DFT results

Calculations on an isolated Co adatom on graphene under 1.5% biaxial tensile strain with r2SCAN+rVV10 (remark: this method missed its lab check on barriers; functionals disagree on its spin) yield a hopping diffusion barrier in the easiest direction of 0.111 eV.
With PBEsol, we obtain for an indium adatom on ruthenium (10-10) (remark: the same calculation in r2SCAN+rVV10 missed its lab check on barriers) a hopping diffusion barrier in the easiest direction of 0.164 eV and a hopping diffusion barrier in the second easiest direction of 0.822 eV.
Calculations on an isolated Cu adatom on Al(111) whose top layer contains Ga at a fraction of 1/4 with PBEsol (remark: not checked against measurements; the adatom is metastable, as it's lower once it enters or rearranges the surface; the added element's arrangement is assumed) yield a hopping diffusion barrier in the easiest direction of 0.091 eV and a barrier for exchange with a surface atom of 0.152 eV.
Calculations on an isolated Co adatom on Cu(111) whose top layer contains Zn at a fraction of 1/4 with r2SCAN+rVV10 (remark: not checked against measurements; the added element's arrangement is assumed) yield a hopping diffusion barrier in the easiest direction of 0.225 eV.
Calculations on a single W adatom on a pseudomorphic Ru monolayer on W(110) with r2SCAN+rVV10 (remark: not checked against measurements; a lower route may have been missed; a lower site may have been missed; the adatom is metastable, as it's lower once it enters or rearranges the surface; it may sink or react before it hops; the slab's magnetism may be an artefact; the clean slab's structure differs between functionals; the added element's arrangement is assumed) yield a hopping diffusion barrier in the easiest direction of 0.842 eV and a barrier for exchange with a surface atom of 0.522 eV.
Calculations on a titanium adatom on palladium (100) with RPBE (remark: the same calculation in r2SCAN+rVV10 missed its lab check on barriers; the adatom is metastable, as it's lower once it enters or rearranges the surface; the program warned about an electronic state; the slab's magnetism may be an artefact) yield a hopping diffusion barrier in the easiest direction of 1.298 eV and a barrier for exchange with a surface atom of 0.265 eV.
With r2SCAN+rVV10, we obtain for a silver adatom on tantalum (100) (remark: this method missed its lab check on barriers) a hopping diffusion barrier in the easiest direction of 0.534 eV.
Calculations on a single Rh adatom on one layer of pseudomorphic Co on Rh(111) with RPBE (remark: not checked against measurements; it's partly embedded in the top layer; the added element's arrangement is assumed) yield a hopping diffusion barrier in the easiest direction of 0.029 eV and a barrier for exchange with a surface atom of 0.697 eV.